Simulation summary

Calculations on MgPtIn [I4mm] with WC yield a density of electronic states g(E) within roughly 0.2 eV on either side of the Fermi level of 0.299 states/eV per atom and a Fermi-surface average of v_F of 8.677 10⁵ m/s.
Calculations on PbCd3SnTe5 [Cm] with r2SCAN (remark: doubtful: the cell and its end members may not have kept one structure) yield a mixing enthalpy with respect to I4/m PbSn4Te5 and I4/m PbCd4Te5 of -0.111 meV atom⁻¹.
With r2SCAN, we obtain for a (100)-oriented surface of AgInGeO4 [I-4] (5.4 Å film) a surface energy γ of 0.9 J m⁻².
With PBEsol+DMFT, we obtain for Ba2CoB2O6 [C2/m] (remark: not the ground state) a largest lasting magnetic moment of any d shell in the paramagnetic regime of 2.905 μB and a maximum short-time (τ = 0) d-shell moment of 2.922 μB.